First-principles data

We ran TASK on interstitial C near the SiO2/4H-SiC interfaces on both polar faces (interface 1 of 4H-SiC(0001) (Si face) with SiO2, 0.5 Å into the 4H-SiC, 2 C + 1 Si neighbours bonded for q = +2, 1 C + 3 Si for q = -2) (remark: one site in one model; a lower state of another sort isn't counted; the same calculation in HSE06 missed its lab check) and found that its Fermi level above the 4H-SiC VBM at which charge states 0 and -1 have equal formation energy is 2.01 eV.